Simulation summary

A C atom (bonded to H and 2 O, and to N of the surface) of intact adsorbed HCOOH on clean, distorted cubic TaN(100) surface (coverage 0.65 × 10¹⁴ cm⁻²) was studied in r2SCAN on r2SCAN+rVV10 geometries (remark: the thin slab distorts; the surface is metastable, as it has a lower form; at best metastable, as a reacted form is lower), where its Bader charge of C (ground state) equals 1.32 e, its Bader charge of C (with the core hole, counting its charge) equals 0.21 e and its adsorbate's gain of Bader electrons with the core hole (which overstates the charge transfer) equals 1.01. Within transition-state theory on optB88-vdW//r2SCAN+rVV10, Mo(C6H6)2 adsorbed on a full inhibitor layer of aniline (bound by aniline → C6H6N* + ½ H2; 4.5 per nm²), less one molecule per cell, on clean TiN(100) surface (1.78 nm² supercell) (remark: not checked against measurements; a structure isn't fully relaxed; with estimated vibrations) is found to have a Arrhenius activation energy of molecular desorption (250 °C) of 0.87 eV, a log10 of the rate constant of molecular desorption in s⁻¹ (150 °C) of 6.1, a log10 of the rate constant of molecular desorption in s⁻¹ (250 °C) of 8.1 and a log10 of the rate constant of molecular desorption in s⁻¹ (350 °C) of 9.4. the fragmentation of adsorbed Ru(CO)3 into Ru(CO)2 and CO adspecies on Al-terminated RuAl(100) was studied in rev-vdW-DF2 (remark: this method puts whole depositions too far uphill), where its reaction energy (each species adsorbed separately) equals 0.96 eV. Within DFT (r2SCAN), glide on (0001) with slip vector 1/3[1-100] in hexagonal rhenium [P63/mmc, No. 194] (remark: not checked against measurements) is found to have a unstable stacking fault energy (relaxed only along the normal) of 662 mJ/m², a fraction of the slip at the energy's maximum (relaxed only along the normal) of 0.57, a greatest restoring stress (relaxed only along the normal) of 11.01 GPa and a fault energy after the whole slip (relaxed only along the normal) of 202 mJ/m².